DFT results

## Zr3GeN [Cmcm]
vdW-DF2 results
density of states within about 0.2 eV of the Fermi energy: 0.501 states/eV per atom

## rhombohedral Ga$_{4}$BN$_{4}$As [R3m, no. 160]
r2SCAN+rVV10 results
density of states within about 0.2 eV of the Fermi energy: 0.106 states/eV per atom

## 3R-tantalum diselenide, at a pressure of 8 GPa
LDA results
density of states within about 0.2 eV of the Fermi energy: 0.738 states/eV per atom
⟨v$_{F}$⟩: 3.073 10⁵ m/s

## tetragonal Mn$_{2}$Ni$_{4}$SiGe [P4/mmm, no. 123]
MS0 results
density of states within about 0.2 eV of the Fermi energy: 0.426 states/eV per atom
spin polarization near E$_{F}$: -16.97 %
highest spin moment of any atom: 3.722 μB